DFT results

| crystal | case | theory | remark | result |
|---|---|---|---|---|
| (101) surface of α-cristobalite SiO<sub>2</sub> with 4.9 Q³ silanols/nm² | band of the twist of CH2 bonded to two C (one mode per cell) at the reacting site after the step O-H* + Si(nPr)Cl3 → O-Si(nPr)Cl2* + HCl, computational cell 1.6 nm² in area | r²SCAN+rVV10 | not checked against measurements; the product may have lower forms | infrared intensity (per cell, field normal to the surface) 0.0 km/mol |
| gas-phase reaction CH2CNH → CH2CN + H | - | ωB97M(2)//PBE0-D3(BJ) | - | reaction enthalpy at 298 K 292.4 kJ/mol |
| CCHCHCHCCH<sub>2</sub>CH<sub>2</sub>CO* + O* → CCHCHCHCCHCH<sub>2</sub>CO* + OH* on Rh(211) | - | harmonic transition-state theory on r²SCAN+rVV10//rev-vdW-DF2 | the same calculation in rev-vdW-DF2 missed its lab check on barriers; the slab's lower magnetic state isn't used | log10 of the forward rate constant in s⁻¹ (200 °C, per site at unit coverages) 0.8; log10 of the forward rate constant in s⁻¹ (300 °C, per site at unit coverages) 2.7; log10 of the forward rate constant in s⁻¹ (400 °C, per site at unit coverages) 4.1; log10 of the backward rate constant in s⁻¹ (300 °C, per site at unit coverages) -2.4 |
| anatase TiO<sub>2</sub> supercell of 8 formula units with 1 Ti replaced by Pb and 1 O vacancy | minimum-energy configuration among those tried, stress σ = 0, SG Cm, ideal anatase axes a ≤ b | r²SCAN+rVV10 | not checked against measurements; the anatase cell is partly reconstructed; an anion lies between two sites, so this means little; the cell is polar, so this may be a frozen ferroelectric's response; includes local shifts around the defects | ionic polarization from formal charges 37.6 μC/cm² |
| H-terminated Si(100)-(2×1), one H per dimer atom | etch step (*Si)2(*SiH)Si(OH) + H2O(g) + H2O(g) → (*Si)(*SiH)Si(OH)2 + *SiH + H2O(g) (H2O breaking the Si-Si back bond, with a second H2O as the proton's relay), periodic surface cell, 1.18 nm² in area | r²SCAN+rVV10 | not checked against measurements | co-adsorption energy of both molecules before reaction (negative if bound) -0.97 eV; reaction energy (from the separated reactants to the separated products) -0.38 eV; reaction energy (from the separated reactants to the separated products, at the best site found) -0.43 eV; reaction energy (from the separated reactants to the adsorbed products, before desorption) -0.79 eV; desorption energy of the gaseous product 0.42 eV |
| the gas-phase ion-pair formation e⁻ + Hf(NMe2)3(OEt) → Hf(NMe2)2(OEt)⁺ + NMe2⁻ + e⁻ | - | B2GP-PLYP-D3(BJ)//ωB97X-D3(BJ) | not checked against measurements | thermochemical threshold energy at 0 K 9.03 eV |
| [Hg(C<sub>2</sub>H<sub>3</sub>N<sub>3</sub>)(H<sub>2</sub>O)<sub>5</sub>]²⁺(aq) | octahedral, singlet, ligand bound by 1 ring N, protonated at ring N; ligand, in any protonation state: 1,2,4-triazole | ωB97M-V/SMD//B3LYP-D4 with no outer waters | - | HOMO energy -10.882 eV; LUMO energy (may be a diffuse state) -0.084 eV; continuum solvation energy -817.4 kJ/mol; dipole moment (about the center of mass) 8.59 D |
| gas-phase dissociative electron attachment e⁻ + InMeBr → InMe⁻ + Br | - | ωB97M-V//ωB97X-D3(BJ) | not checked against measurements | thermochemical threshold energy at 0 K 2.09 eV |
| gaseous MoO2(OH)2⁻ | doublet, anion of: dihydroxodioxomolybdenum | ωB97X-D3(BJ) | - | zero-point energy 0.893 eV; lowest harmonic wavenumber 181 cm-1; highest harmonic wavenumber 3905 cm-1 |
| CH<sub>3</sub>C/HfN(100), Hf/N-terminated surface | slab area 1.03 × 10⁻¹⁴ cm² per cell | r²SCAN+rVV10//rev-vdW-DF2 | not checked against measurements; the program warned about an electronic state | mean formation energy per adsorbate (6.8 per nm², against CH4(g) and H2(g)) 2.85 eV; mean formation energy per adsorbate (7.8 per nm², against CH4(g) and H2(g)) 2.93 eV; mean formation energy per adsorbate (8.8 per nm², against CH4(g) and H2(g)) 3.01 eV; mean formation energy per adsorbate (9.7 per nm², against CH4(g) and H2(g)) 3.16 eV |
| amorphous InGaZnO4 of low density (5.24 g/cm³) | Zn atom (bonded to 4 O at 1.92 to 2.20 Å), defect-free, quenched sample 8 | r²SCAN with semicore states | such values missed their lab check; a learned potential made the glass | quadrupole coupling C_Q of ⁶⁷Zn 39.3 MHz |
| reaction Mo(CH2CHCH2)Cp(CO)* → Mo(CH2CHCH2)(Cp)* + CO* on Mo(110) | - | RPBE//rev-vdW-DF2 | - | activation barrier from the adsorbed reactant 0.84 eV |